DFT results

GGA-PBEsol gives Np (space group P4/nmm) (+3% biaxial strain in the (001) plane) (remark: without LO-TO splitting) a highest zone-center phonon frequency of 128 cm⁻¹.